crystal & space group & case & experiment & functional & remark & result \\
\hline
HfTa$_{2}$TiO$_{8}$ & P2/m & under 7.5 GPa & - & HSE06 & doubtful: the run may have ended in a false, metastable or unconverged electronic or spin state & largest local spin magnetic moment μ$_{spin}$ 0.901 Bohr magnetons \\
MgNiO$_{2}$ & Pmmm & - & - & WC & - & largest local spin magnetic moment μ$_{spin}$ 1.317 Bohr magnetons \\
MgAg$_{2}$MnO$_{4}$ & P2/m & -2.25% biaxial strain parallel to (001) & - & LDA & - & largest local spin magnetic moment μ$_{spin}$ 2.639 Bohr magnetons \\
ZnCuMo2O8 & P-1 & - & - & PBEsol+SOC & - & largest local spin magnetic moment μ$_{spin}$ 0.563 Bohr magnetons; magnitude of the largest atomic orbital magnetic moment 0.050 Bohr magnetons \\
Rb$_{2}$CuNiCl$_{6}$ & P-3m1 & +1% biaxial strain parallel to (0001) & - & r²SCAN & - & largest local spin magnetic moment μ$_{spin}$ 1.579 Bohr magnetons; strain energy 0.516 meV/atom; average in-plane stress (tensile positive) 0.435 GPa \\
AuCu3-type PuAl$_{3}$ & - & +4.5% biaxial strain parallel to (001) & - & LDA & doubtful: the result may have an error that comes from the set-up or the analysis & largest local spin magnetic moment μ$_{spin}$ 4.811 Bohr magnetons \\
RuNi$_{2}$Ga & P4/mmm & cell parameters taken from FeNi$_{2}$Ga & - & HISS & doubtful & largest local spin magnetic moment μ$_{spin}$ 1.611 Bohr magnetons \\
Tl$_{2}$FeSe$_{2}$ & Ibam & - & - & r2SCAN+rVV10 & not the ground state & largest local spin magnetic moment μ$_{spin}$ 3.378 Bohr magnetons \\
Ti$_{2}$NbVO$_{8}$ & P2/m & +1% biaxial strain parallel to (001) & - & r²SCAN & - & largest local spin magnetic moment μ$_{spin}$ 1.729 Bohr magnetons; strain energy 1.123 meV/atom; average in-plane stress (tensile positive) 2.282 GPa \\
Cd$_{2}$CrAl$_{3}$O$_{8}$ & R-3m & - & - & HSE06 & - & largest local spin magnetic moment μ$_{spin}$ 2.904 Bohr magnetons \\
Na$_{2}$MnSiSe$_{4}$ & P-4 & - & - & HSE06 & - & largest local spin magnetic moment μ$_{spin}$ 4.462 Bohr magnetons \\
C10H24Cu2N4O8 & P-1 & - & - & rVV10 & not the ground state & largest local spin magnetic moment μ$_{spin}$ 0.570 Bohr magnetons \\
Cr2O3 & Immm & spins parallel & Cr2O3 (R-3c): ordered moment 2.8 μB (for Cr, 4.2 K) & HLE17 & - & largest local spin magnetic moment μ$_{spin}$ 3.008 Bohr magnetons \\
Br4 Cl2 Ru1 Tl2 & C2/m & - & - & HSE06 & - & largest local spin magnetic moment μ$_{spin}$ 1.624 Bohr magnetons \\
MnCr$_{2}$O$_{8}$ & P-3 & magnetic configuration: parallel & - & r2SCAN+rVV10 & - & largest local spin magnetic moment μ$_{spin}$ 2.694 Bohr magnetons \\
SrRhO$_{3}$ & Imma & - & - & HSE06 & - & largest local spin magnetic moment μ$_{spin}$ 0.589 Bohr magnetons \\